Simulation summary

Ba2Ag2S2Se (space group C2/m, no. 12), (001)-plane biaxial strain: +3% | SevenNet-l3i5 (machine-learned potential) | energy relative to the unstrained structure 11.57 meV/atom | average of the two in-plane principal stresses (tension taken as positive) 2.078 GPa